Computed values

At the GGA-PBE level, the (010) W2Mo surface (space group Fmmm) (6.7 Å thin film) (remark: doubtful: it includes the strain energy of another functional's geometry) shows an E_surf of 3.3 J m-2.
At the SevenNet-0 (machine-learned potential) level, the (110) Nb2Cr2CN surface (space group P4mm) (8.6 Å thin film) shows an E_surf of 2.0 J m-2.